Calculated properties

With HSE, we obtain for the V_Cd⁰ defect (next to 4 S) in Cd5S4Se (space group I-4) (30 atoms/cell) (remark: doubtful) a net μ_spin per cell of 1.998 μB.
Calculations on the Hf_Y defect in AlLuY2O6 (space group R-3) (1 out of 8) with DFT-LDA yield a net μ_spin per cell of 0.999 μB and a maximum spin magnetic moment on a single atom of 0.281 μB.
With TASK, we obtain for the Mn_Zn defect in kesterite-type copper zinc germanium sulfide (1 out of 5) a net μ_spin per cell of 5.003 μB and a maximum spin magnetic moment on a single atom of 4.436 μB.
Calculations on the V_N⁰ defect in Al8NP7 (space group P-4m2) (64 atoms/cell) with GGA-PBEsol (remark: doubtful) yield a net μ_spin per cell of 0.490 μB and a maximum spin magnetic moment on a single atom of 0.017 μB.
Calculations on a neutral F interstitial in Cs2Cu3HfF12 (space group R-3m) (36-atom cell) with GGA-PBEsol (remark: not the ground state) yield a net μ_spin per cell of 5 μB and a maximum spin magnetic moment on a single atom of 0.683 μB.
Calculations on the Sn_Sb defect in BeSrSbH (space group P3m1) (1 out of 9) with GGA-PBEsol (remark: doubtful) yield a net μ_spin per cell of 0.113 μB and a maximum spin magnetic moment on a single atom of 0.019 μB.
Calculations on the Cl_Se defect (3-fold site) in As2SSe2 (space group C2/m) (1 out of 12) with rMGGAC yield a net μ_spin per cell of 0.996 μB and a maximum spin magnetic moment on a single atom of 0.174 μB.
With GGA-PBEsol, we obtain for the F_O defect (site 3 of 3) in copper titanate (CuTiO3) (space group P-1) (1 out of 18) (remark: doubtful) a net μ_spin per cell of 0.220 μB and a maximum spin magnetic moment on a single atom of 0.490 μB.
With optPBE-vdW, we obtain for the Cl_Se defect in GaCuMg2Se4 (space group I-42m) (1 out of 20) a net μ_spin per cell of 0.925 μB and a maximum spin magnetic moment on a single atom of 0.242 μB.
With GGA-PBEsol, we obtain for the Te_Cl defect in ReTl2Cl6 (space group Fm-3m) (1 out of 24) (remark: not the ground state) a net μ_spin per cell of 11 μB and a maximum spin magnetic moment on a single atom of 1.844 μB.
With r²SCAN, we obtain for a neutral Zr vacancy in SnZrCl6 (space group R-3) (32-atom cell) (remark: doubtful) a net μ_spin per cell of 1.999 μB.
With r²SCAN, we obtain for the Ir_Ru defect in AgRuF6 (space group P-31c) (1 out of 6) a net μ_spin per cell of 17 μB and a maximum spin magnetic moment on a single atom of 1.790 μB.